{"compound": "NbS2F2", "space_group": "P-1, #2", "system": "sheet, 2 layers thick", "method": "SG4", "IP [eV]": 5.32}